Simulation summary

Mg2Ru2P (space group P4/mbm) by PBEsol => C33 189.3 GPa, C44 46.03 GPa, Poisson's ratio (Hill) 0.309, isotropic aggregate VP 6.138 km s⁻¹, aggregate shear-wave velocity VS 3.227 km s⁻¹, elastic-constant Debye temperature TD 430.7 K